Simulation summary

Calculations on the magnesium aluminum oxide MgAl2O4 in R3m, no. 160 with rigid-ion Morse (force field) yield an energy per atom referenced to the Fd-3m structure of 19.25 meV atom⁻¹. With HSEsol, we obtain for trigonal Ti2C in R-3m, no. 166 (remark: doubtful: it includes the strain energy of another functional's geometry) an energy per atom referenced to the Fd-3m structure of 21.02 meV atom⁻¹.